Calculated properties

CsCl-structured RhAl(110) with a thin Si3N4 capping layer made by melt-quenching, film areal density 49×10¹⁴ cm⁻², averaged over 2 structural models, A = 100 Å² by DFT (r2SCAN) (remark: not checked against measurements; a learned potential made the layer; a wider cell would probably scatter more) -> k∥-conserving fraction of electron reflection 0.52, share of reflected electrons that change band 0.30
S adatom on CsCl-type RuAl(110), one per surface cell, simulation cell covering 101 Å² of surface by DFT (r2SCAN) (remark: not checked against measurements) -> k∥-conserving fraction of electron reflection 0.67, share of reflected electrons that change band 0.36
thin melt-quenched SiOCH film on fcc Cu(111), film areal density 62×10¹⁴ cm⁻², averaged over 2 structural models, A = 89 Å² by DFT (r2SCAN) (remark: not checked against measurements; a learned potential made the layer) -> k∥-conserving fraction of electron reflection 0.11, share of reflected electrons that change band 0.00
bcc Mo(100) roughened by a two-layer-high mound of about one monolayer of its own atoms, simulation cell covering 159 Å² of surface by DFT (r2SCAN) (remark: not checked against measurements; the bare face reconstructs in this cell) -> k∥-conserving fraction of electron reflection 0.35, share of reflected electrons that change band 0.46
D513 Ni2Al3(11-20) with one adsorbed O atom per cell, simulation cell covering 135 Å² of surface by DFT (r2SCAN) (remark: not checked against measurements) -> k∥-conserving fraction of electron reflection 0.73, share of reflected electrons that change band 0.25
I4/mmm Pt2Si(112) with one adsorbed F atom per cell, simulation cell covering 137 Å² of surface by DFT (r2SCAN) (remark: not checked against measurements) -> k∥-conserving fraction of electron reflection 0.92, share of reflected electrons that change band 0.31
Ta/Cu(110) interface with fcc Cu and a thin melt-quenched Ta layer, film areal density 26×10¹⁴ cm⁻², averaged over 2 structural models, A = 108 Å² by DFT (r2SCAN) (remark: not checked against measurements; a learned potential made the layer; so thin a layer can crystallize, which makes the result depend on the cell) -> k∥-conserving fraction of electron reflection 0.18, share of reflected electrons that change band 0.00
Al-terminated C2/m CuAl(001) roughened by a half-monolayer strip of its own atoms between two straight steps, cut with its top layer 0.22 Å above the next (Al) layer, termination variant 1, steps about 12.0 Å apart, 97 Å² surface cell, cell with β = 125° by DFT (r2SCAN) (remark: not checked against measurements; the bare face reconstructs in a wider cell) -> k∥-conserving fraction of electron reflection 0.37, share of reflected electrons that change band 0.43
clean, flat fcc Rh(111) surface, simulation cell covering 100 Å² of surface by DFT (r2SCAN) (remark: not checked against measurements) -> k∥-conserving fraction of electron reflection 1, share of reflected electrons that change band 0.29
hexagonal close-packed ruthenium (10-10) with a thin melt-quenched TiN cap layer, layer areal density 43 atoms nm⁻², mean over 2 realizations, cleaved with the outermost plane 0.78 Å above the second, in-plane cell area 92 Å² by DFT (r2SCAN) (remark: not checked against measurements; a learned potential made the layer; so thin a layer can crystallize, which makes the result depend on the cell; a lower electronic state was found but not used) -> k∥-conserving fraction of electron reflection 0.44, share of reflected electrons that change band 0.57
Ru/RhAl(110) (thin melt-quenched Ru on a substrate of CsCl type), film areal density 32×10¹⁴ cm⁻², averaged over 2 structural models, A = 100 Å² by DFT (r2SCAN) (remark: not checked against measurements; a learned potential made the layer; so thin a layer can crystallize, which makes the result depend on the cell; a wider cell would probably scatter more) -> k∥-conserving fraction of electron reflection 0.69, share of reflected electrons that change band 0.14
single Cl adatom per surface supercell on Al-terminated θ-phase CuAl2(001), simulation cell covering 144 Å² of surface by DFT (r2SCAN) (remark: not checked against measurements) -> k∥-conserving fraction of electron reflection 0.91, share of reflected electrons that change band 0.18
Pmmn Cu3Al(100) with a flat, clean surface, 92 Å² surface cell, with the a axis shorter than b by DFT (r2SCAN) (remark: not checked against measurements) -> k∥-conserving fraction of electron reflection 1, share of reflected electrons that change band 0.13
fcc Cu(111) with surface roughness modeled by 0.75 monolayer of extra Cu atoms at randomly chosen lattice positions, configurational average (2 samples), supercell area A = 89 Å² by DFT (r2SCAN) (remark: not checked against measurements) -> k∥-conserving fraction of electron reflection 0.48, share of reflected electrons that change band 0.00
Al-terminated CsCl-type NiAl(100) under a thin melt-quenched SiC layer, film areal density 44×10¹⁴ cm⁻², averaged over 2 structural models, A = 131 Å² by DFT (r2SCAN) (remark: not checked against measurements; a learned potential made the layer) -> k∥-conserving fraction of electron reflection 0.38, share of reflected electrons that change band 0.13
bcc molybdenum (110) surface beneath a thin TiN film quenched from the melt, film areal density 45×10¹⁴ cm⁻², averaged over 2 structural models, A = 112 Å² by DFT (r2SCAN) (remark: not checked against measurements; a learned potential made the layer; so thin a layer can crystallize, which makes the result depend on the cell) -> k∥-conserving fraction of electron reflection 0.28, share of reflected electrons that change band 0.43
Al-terminated CsCl-type NiAl(100) roughened by 0.5 monolayer of its own atoms on random lattice sites, configurational average (2 samples), supercell area A = 131 Å² by DFT (r2SCAN) (remark: not checked against measurements) -> k∥-conserving fraction of electron reflection 0.15, share of reflected electrons that change band 0.19
Os2Al3-structured Ru2Al3(110) with a thin Al2O3 capping layer made by melt-quenching, film areal density 51×10¹⁴ cm⁻², averaged over 2 structural models, A = 155 Å² by DFT (r2SCAN) (remark: not checked against measurements; a learned potential made the layer) -> k∥-conserving fraction of electron reflection 0.43, share of reflected electrons that change band 0.49
Al3Zr(111) (L1_2, Cu3Au prototype) with one N* adsorbate per cell, simulation cell covering 116 Å² of surface by DFT (r2SCAN) (remark: not checked against measurements; a wider cell would probably scatter more) -> k∥-conserving fraction of electron reflection 0.68, share of reflected electrons that change band 0.23
CsCl-type IrAl(110) under a thin melt-quenched SiO2 layer deposited with about 4 extra O atoms per nm², layer of 41 atoms per nm², mean of 2 samples, 101 Å² surface cell by DFT (r2SCAN) (remark: not checked against measurements; a learned potential made the layer; a wider cell would probably scatter more) -> k∥-conserving fraction of electron reflection 0.76, share of reflected electrons that change band 0.14
D022 Al3Ti(112) under a thin melt-quenched TiN layer, film areal density 44×10¹⁴ cm⁻², averaged over 2 structural models, A = 110 Å² by DFT (r2SCAN) (remark: not checked against measurements; a learned potential made the layer; so thin a layer can crystallize, which makes the result depend on the cell) -> k∥-conserving fraction of electron reflection 0.43, share of reflected electrons that change band 0.35
C54 TiSi2(001) with 7.6 N atoms per nm², deposited at random and annealed, mean of 2 samples, 157 Å² surface cell, with a the shortest axis and c the longest by DFT (r2SCAN) (remark: not checked against measurements; the bare face reconstructs in this cell) -> k∥-conserving fraction of electron reflection 0.28, share of reflected electrons that change band 0.57
fcc Ir(111) with one adsorbed Al atom per cell, 102 Å² surface cell by DFT (r2SCAN) (remark: not checked against measurements) -> k∥-conserving fraction of electron reflection 0.67, share of reflected electrons that change band 0.44
MnP-structured RhSi(010) with a thin SiO2 capping layer made by melt-quenching, film areal density 38×10¹⁴ cm⁻², averaged over 2 structural models, A = 142 Å² by DFT (r2SCAN) (remark: not checked against measurements; a learned potential made the layer) -> k∥-conserving fraction of electron reflection 0.58, share of reflected electrons that change band 0.59
Al-terminated θ-CuAl2(001) under a thin melt-quenched SiO2 layer, film areal density 40×10¹⁴ cm⁻², averaged over 2 structural models, A = 144 Å² by DFT (r2SCAN) (remark: not checked against measurements; a learned potential made the layer) -> k∥-conserving fraction of electron reflection 0.53, share of reflected electrons that change band 0.41
bcc W(100) with 8.1 F atoms per nm², deposited at random and annealed, mean of 2 samples, 161 Å² surface cell by DFT (r2SCAN) (remark: not checked against measurements; the bare face reconstructs in this cell) -> k∥-conserving fraction of electron reflection 0.70, share of reflected electrons that change band 0.34
P21/m AuAl(010) with one adsorbed F atom per cell, 160 Å² surface cell, cell with β = 92° by DFT (r2SCAN) (remark: not checked against measurements; a wider cell would probably scatter more) -> k∥-conserving fraction of electron reflection 0.92, share of reflected electrons that change band 0.20
Al-terminated CsCl-type RuAl(100) under a thin melt-quenched TiN layer, film areal density 44×10¹⁴ cm⁻², averaged over 2 structural models, A = 142 Å² by DFT (r2SCAN) (remark: not checked against measurements; a learned potential made the layer; so thin a layer can crystallize, which makes the result depend on the cell; a wider cell would probably scatter more) -> k∥-conserving fraction of electron reflection 0.58, share of reflected electrons that change band 0.26
Mo/Si-terminated A15 Mo3Si(100) under a thin melt-quenched TiN layer, film areal density 44×10¹⁴ cm⁻², averaged over 2 structural models, A = 95 Å² by DFT (r2SCAN) (remark: not checked against measurements; a learned potential made the layer; so thin a layer can crystallize, which makes the result depend on the cell) -> k∥-conserving fraction of electron reflection 0.42, share of reflected electrons that change band 0.62
Si-terminated fluorite NiSi2(111) with one surface Si vacancy per cell, cut leaving the top layer 0.78 Å over a (Ni) layer, lateral cell area 151 Å² by DFT (r2SCAN) (remark: not checked against measurements) -> k∥-conserving fraction of electron reflection 0.85, share of reflected electrons that change band 0.24
D513 Cu2Al3(11-20) with one adsorbed F atom per cell, simulation cell covering 142 Å² of surface by DFT (r2SCAN) (remark: not checked against measurements; a wider cell would probably scatter more) -> k∥-conserving fraction of electron reflection 0.87, share of reflected electrons that change band 0.11
Al3Li(111) (L1_2, Cu3Au prototype) with one C* adsorbate per cell, simulation cell covering 111 Å² of surface by DFT (r2SCAN) (remark: not checked against measurements) -> k∥-conserving fraction of electron reflection 0.53, share of reflected electrons that change band 0.41